Computed values

TiSr₃N₃H (Cmcm)
functional: r2SCAN+rVV10
bulk modulus: 55 GPa

Cd4SeS3 (R-3m), Cl on S's site
functional: a hydrogen-like model (on r2SCAN's band mass)
remark: a hydrogen-like estimate
dopant donor level below the conduction-band bottom: 0.00 eV
defect's deepest level, from the nearer band edge: 0.00 eV